First-principles data

According to GGA-PBEsol, Ni5Pd3 [Pm] (-2.4% biaxial strain in the (001) plane) has a density of states within about 0.2 eV of the Fermi energy of 1.842 states/eV per atom, a spin polarization near EF of -76.52 %, a largest local magnetic moment (spin contribution) of 0.782 μ_B, an elastic strain energy of 16.46 meV/atom and a mean biaxial stress (tension positive) of -9.958 GPa.
According to MACE-MPA-0 (machine-learned potential), Cs2PtI6 [Fm-3m] has a bulk modulus B of 9 GPa.
According to LDA, CsMn2P2 [I4/mmm] (spins alternating (001) planes) has a magnetic moment of 0.0 Bohr magnetons per atom.
According to PET-OMat-S (machine-learned potential), ThV2H2 [P6/mmm] has a Voigt–Reuss–Hill shear modulus of 48.17 GPa, a VRH Young's modulus of 123.9 GPa, a C11 of 126.7 GPa, a C12 of 82.26 GPa, a C13 of 52.78 GPa and a C33 of 259.7 GPa.
At the LDA+SOC level, ZrSe2 (zirconium diselenide) [Fm-3m] (remark: doubtful) shows a density of states within about 0.2 eV of the Fermi energy of 0.523 states/eV per atom.
According to GGA-PBE, Al2Mo3Nb3 [R32] (+2% biaxial strain in the (0001) plane, other dimensions held) has a theoretical electronic band gap of 0.0 eV.
According to GGA-PBE, N5NbTi4 [C2/m] (+2.25% biaxial strain in the (100) plane, other dimensions held) has a theoretical electronic band gap of 0.0 eV.
According to PW91, Ge2SnV [P-4m2] has a magnetic moment of 0.2 Bohr magnetons per atom.
At the rev-vdW-DF2 level, a 2D form of NbS4Se4TaZr2 (remark: doubtful) shows a density of states within about 0.2 eV of the Fermi energy of 0.486 states/eV per atom.
At the rev-vdW-DF2 level, GeSc4Te7 [P-3m1] shows a formation energy of -1.0 eV per atom.
At the r²SCAN level, a 2D form of HfSe2Sn2Te4 (on the lattice of Sn2GeTe4Se2) shows a work function of 5.3 eV.
According to LDA, S3SeWZr [P3m1] (+2.4% biaxial strain in the (0001) plane, other dimensions held) (remark: doubtful) has a density of states within about 0.2 eV of the Fermi energy of 0.216 states/eV per atom.
At the LDA level, BiSe4V [Cm] shows a theoretical electronic band gap of 0.0 eV.
According to GGA-PBE, Nd2VCrO6 [P4/mmm] (at 4 GPa) has a density of states within about 0.2 eV of the Fermi energy of 1.426 states/eV per atom, a spin polarization near EF of 90.87 % and a largest local magnetic moment (spin contribution) of 3.158 μ_B.
At the LDA level, AlAsB6N6 [Fmm2] shows a volume per atom of 10 A^3/atom.
According to vdW-DF-cx, N2NbTi [Pmm2] has a theoretical electronic band gap of 0.0 eV.
According to LDA, rock salt zinc oxide [Fm-3m] (+1% biaxial strain in the (001) plane) has a lowest optical phonon frequency at Γ (imaginary shown as negative) of 208.7 cm-1.
At the GGA-PBE level, TaNbC2 [P3m1] (on the lattice of TaNbN2) shows a density of states within about 0.4 eV of the Fermi energy of 0.319 states/eV per atom.
According to GGA-PBE, AuPt [P4/mmm] (-0.5% biaxial strain in the (110) plane) has a volume per atom of 17 A^3/atom.
At the r²SCAN level, CrF4O4V3 [Ama2] shows a largest local magnetic moment (spin contribution) of 3.000 μ_B.
At the GGA-PBEsol level, cubic NaTaO3 [Pm-3m] (+3% biaxial strain in the (001) plane, other dimensions held) (remark: doubtful) shows a reciprocal of the direction-averaged inverse hole effective mass of 1.672 m₀.
At the GGA-PBEsol level, As2Ga3P [Cc] shows a total energy with respect to the Imm2-ordered phase of -0.609 meV/atom.
At the GGA-PBEsol level, VW3Ge2Si6 [Cm] (+2% biaxial strain in the (100) plane, other dimensions held) shows an average distance from each atom to its closest neighbor of 2.603 Å, a d_min(Ge–first shell) of 2.586 Å and a largest Ge–ligand distance in the first coordination shell of 2.741 Å.
At the GGA-PBEsol level, CLaLuO [R3m] (-1.5% uniaxial strain along [0001]) shows an elastic strain energy of 1.928 meV/atom and a uniaxial stress (tension positive) of -2.420 GPa.